Calculated properties

| compound | functional | shortest bond from adsorbate Ru to surface Si [Å] | shortest bond from adsorbate Ru to surface Ru [Å] | shortest bond from adsorbate H to surface Ru [Å] | longest Ru-P bond length within the adsorbate [Å] | longest F-P bond length within the adsorbate [Å] | Ru-H bond length within the adsorbate [Å] |
|---|---|---|---|---|---|---|---|
| RuH(PF3)2 adsorbed on Ru/Si-terminated CsCl-type RuSi(110) | rev-vdW-DF2 | 2.32 | 2.85 | 1.79 | 2.21 | 1.59 | 1.79 |